DFT results

At the DFT (PBEsol) level, the (1 1 0) face of rock-salt InP in Fm3̄m (9.7-Å-thick slab) shows a mean distance to the nearest neighbour of 2.656 Å, a distance between the film's outermost nuclei of 7.616 Å and a shortest distance between two atoms of 2.635 Å.
At the EAM (force field) level, the (1 0 0) face of MgAg₃ in I4/mmm (6.1-Å-thick slab) shows a surface energy of 0.80 J/m2.
At the PBE+rVV10L level, a neutral C vacancy (next to 1 Ga and 3 Nb) in GaNbC₂ in P6₃mc (32-atom simulation cell) (remark: doubtful) shows a net spin moment of the cell of 0.328 μB and a largest spin moment on one atom of 0.045 μB.
According to DFT (PBEsol), As substituting for Se (site 3 of 3) in ordered WSe₁.₅Te₀.₅ in P3m1 (16.7% As doping) (remark: doubtful) has a net spin moment of the cell of 0.058 μB and a largest spin moment on one atom of 0.023 μB.
According to PET-OMat-S (machine-learned potential), ZrWN₂ in P6̄ has a volume of 12.0 Å³/atom.
According to DFT-LDA, a two-dimensional crystal of GaSe in P6̄m2 (number of layers: 1) has an energy of formation of -0.52 eV/atom.
At the BLYP level, a neutral O vacancy in IrO2 in P42/mnm (24-atom cell) shows a density of states within about 0.4 eV of the Fermi level of 0.500 states/eV per atom.
At the PET-OMat-S (machine-learned potential) level, the (1 0 0) face of AlWMo in I4mm (8.1-Å-thick slab) shows a surface energy of 2.77 J/m2.
At the DFT (PBEsol) level, Cd₆SeS₅ in P31m shows a hole mass (harmonic mean over directions) of 0.290 m_e, a shear modulus (Hill average) of 16.90 GPa, a Young's modulus (Hill average) of 46.31 GPa, a highest zone-centre vibration of the computed cell of 291.4 cm⁻¹, an energy of mixing from CdSe and CdS in the P63mc structure of 1.888 meV/atom and a Poisson's ratio (Hill average) of 0.370.
According to DFT (PBE), WC-type NbN in P-6m2 has an energy of formation of -1.17 eV/atom. Experiment gives NbN (phase not stated) a formation enthalpy of -246.7 kJ/mol (298 K).
According to HSE06 hybrid DFT, the (11-20) surface of Hg2Zn2Se2TeS in R3m (10.7 Å film) has an ionization energy of 5.95 eV.
At the r2SCAN meta-GGA level, Si substituting for In in ordered In₀.₅Al₀.₅N in R3m (1 in every 7 substituted) shows a lattice constant a of 3.269 Å, a lattice constant c of 16.20 Å, a mean distance from the doped site to its 4 nearest neighbours of 1.771 Å and a change in volume per atom of -3.340 %.
According to DFT-LDA, Ag substituting for Li in LiTi₂O₄ in I4₁/amd (1 in every 4 substituted) (remark: doubtful: it includes the strain energy of another functional's geometry) has a substitution energy of 4.45 eV.
At the PET-OMAD-S (machine-learned potential) level, a neutral Li vacancy in β-LiPb in Pm-3m (32-atom cell, Pb-rich) shows a defect formation energy of 0.20 eV.
At the DFT (PBEsol) level, the (010) surface of TaVH in Cm (6.4 Å film) shows a density of states within about 0.2 eV of the Fermi level of 0.982 states/eV per atom.
According to RPBE, FeRu in P4/mmm (remark: doubtful) has a density of states within about 0.2 eV of the Fermi level of 1.357 states/eV per atom and a mean Fermi velocity of 4.418 10⁵ m/s.